At the r2SCAN+rVV10 level, Pnma PtSi(100) on Fd-3m Ge(111) shows a minimum atom–atom distance between film and substrate of 2.36 Å and an interface dipole of -0.12 eV.
According to r2SCAN+rVV10, cubic YNi2 (100) covered by W (100) (Pm-3n) has a work of separation W_sep of 5.05 J/m2, a minimum atom–atom distance between film and substrate of 2.44 Å and a Φ(film) − Φ(substrate) of 0.41 eV.
At the HSE06+SOC level, Zn0.5625Cd0.0625Mg0.375S/ZnSe0.8125Te0.1875 on GaAs(110) shows a CBO (second layer − the first layer) of 0.011 eV, a VBO (first layer − the second layer) of -1.255 eV, a calculated bandgap of the first layer of 3.264 eV and a calculated bandgap of the second layer of 2.020 eV.
At the r2SCAN+rVV10 level, a Pt (111) coating on GeO2 (110) (rutile structure) shows an interface distance d_int of 2.15 Å.
According to r2SCAN+rVV10, tetragonal AlGaAs2 (100) [zincblende (110)] covered by orthorhombic RbO (001) has a work of separation W_sep of 0.43 J/m2, a minimum atom–atom distance between film and substrate of 3.78 Å and an interface dipole of -3.06 eV.
At the r2SCAN with HSE06 band edges level, OsB2 on β-Ga2O3(001) (remark: this method failed its lab check) shows an electron Schottky barrier of 0.75 eV and a hole Schottky barrier of 3.43 eV.
According to r2SCAN+rVV10, an Al (111) coating on B-terminated NbB2 (0001) (aluminium diboride type) has a work of separation W_sep of 2.67 J/m2, an adhesion work (no more than twice the surface energy of the metal) of 2.06 J/m2, an equilibrium contact angle of 0 ° and an interface distance d_int of 2.02 Å.
At the r2SCAN meta-GGA level, the Ni impurity in Ir at T = 850 K shows a grain-boundary segregation free energy ΔG_seg of -0.227 eV, an E_seg,min of -0.307 eV and a change in crystal volume due to one solute atom of -2.894 Å3.
According to dielectric-dependent hybrid r2SCAN, SiC (silicon carbide) (P63mc (4H)) has a calculated energy band gap of 3.51 eV.
According to r2SCAN with HSE06 band edges, a Nb3In/diamond (110) Schottky junction (remark: this method failed its lab check) has an electron Schottky barrier of 4.38 eV and a hole Schottky barrier of 0.91 eV.
At the r2SCAN meta-GGA level, Hf3W/a-SiO2 (remark: a learned potential made the glass) shows an effective workfunction Φ_eff of 3.657 eV, a workfunction of the detached gate metal of 3.447 eV and an ideal work of separation with unrelaxed surfaces of 3.700 J/m2.
At the r2SCAN+rVV10 level, rhombohedral CuAlO2 (01-12) covered by cubic Nb (100) (remark: this method failed a lab check: work of separation) shows a work of separation W_sep of 1.78 J/m2.
At the HSE06 hybrid DFT level, cubic CdSe (110) grown on tetragonal InGaSb2 (100) [zincblende (110)], fit 3 (remark: this method missed its lab check) shows a VBO (film − the substrate) of -1.55 eV and a CBO (film − the substrate) of -0.27 eV.
At the r2SCAN meta-GGA level, H as an interstitial at the interface of C49-TiSi2(010) on Si0.5Ge0.5(001) (1.62×10¹⁴ per cm²) (remark: an idealized interface; this method failed its lab check) shows a segregation energy from bulk Si0.5Ge0.5 of -1.75 eV, an E_seg (bulk C49-TiSi2 → interface) of -1.05 eV, a ΔE_part = E_bulk(C49-TiSi2) − E_bulk(Si0.5Ge0.5) of -0.70 eV and a change in n-type Schottky barrier height (doped − undoped) of 0.01 eV.
At the r2SCAN+rVV10 with HSE06 band edges level, tetragonal AlInP2 (100) [zincblende (110)] grown on cubic HfO2 (110) shows a VBO (film − the substrate) of 3.09 eV and a CBO (film − the substrate) of -0.15 eV.
According to HSE06 hybrid DFT, scandium substitution for nickel at the NiSi2(001)/Si(001) interface (impurity sheet density 1.69×10¹⁴ cm⁻²) (remark: another sort of site lies lower; a lone dopant may differ; an idealized interface; the same calculation in r2SCAN failed its lab check) has a segregation energy from bulk NiSi2 of -1.95 eV.